{"formula": "ScAl7N8", "sg": "Cm", "case": "point defect C_{N}, an ordered alloy, on the 4b site with 3 Al + 1 Sc neighbours at a mean 1.91 Å", "xc": "r2SCAN", "remark": "this charge state isn't settled", "distance between C and its nearest neighbor Al in the +1 charge state [angstrom]": 1.96, "C off-site displacement, q = +1 [angstrom]": 0.17}
{"formula": "orthorhombic (Pca2_1) Hf0.5Zr0.5O2(001) ferroelectric capacitor with Ti-terminated TiN(111) electrodes at zero bias", "case": "8 cation planes thick, ordered alloy, rock-salt TiN strained to fit the film, abrupt single-domain model, polarization counted from cubic fluorite, with 1/6 O removed for each outermost cation at its top interface, polarized away from the top interface, planes counted from the interface that the polarization points away from", "xc": "r2SCAN+rVV10", "remark": "not checked against measurements; the film became distorted at an interface", "DOS(EF) of cation plane 1 [per eV per cation]": 0.26, "DOS(EF) of cation plane 2 [per eV per cation]": 0.017, "DOS(EF) of cation plane 3 [per eV per cation]": 0.0025, "DOS(EF) of cation plane 4 [per eV per cation]": 0.00042, "DOS(EF) of cation plane 5 [per eV per cation]": 0.0014, "DOS(EF) of cation plane 6 [per eV per cation]": 0.017}
{"formula": "bare W(110) surface", "case": "reaction Hf(NMe2)4 → Hf(NMe2)3* + NMe2* (Hf(NMe2)4 = tetrakis(dimethylamido)hafnium) at a full inhibitor layer of methanethiol (bound by MeSH → CH3S* + ½ H2; 8.1 per nm²), less one molecule per cell,, 1.48 nm² cell", "xc": "r2SCAN+rVV10", "remark": "an unconfirmed saddle; the inhibitors move aside, over an unknown barrier; the reference layer relaxed to a lower form", "Bader charge of the reacting W atom at the transition state [e]": 0.37, "Bader charge of the reacting Hf atom at the transition state [e]": 2.38, "Bader charge of the reacting N atom at the transition state [e]": -1.15}
{"formula": "HCl adsorbed on CoSi(100) exposing both Co and Si atoms", "xc": "rev-vdW-DF2", "nearest surface Co distance from adsorbate Cl [angstrom]": 2.37, "d_Cl–H of the adsorbed species [angstrom]": 1.30}